{"compound": "4H-SiC", "space_group": "P63mc", "system": "N on C's site next to interstitial N, 4H polytype, charge +1, spin 1/2, on the quasi-cubic site of C, about Cs symmetry", "method": "DD-PBE0 on HSE06 geometries", "net spin on all the C atoms [electrons]": 0.79, "net spin on all the N atoms [electrons]": 0.08, "net spin on all the Si atoms [electrons]": 0.13}